First-principles data

- phosphorus diffusion via Si³⁺ → O → Si⁴⁺ at a thick, +4.0%-strained Si(001)–SiO2 interface (model D, crossing 18, Si–O–Si bond angle of 146°): PET-MAD (a learned potential) formation energy E_f relative to the atom in bulk crystalline Si 4.26 eV, energy after the jump minus energy before 0.161 eV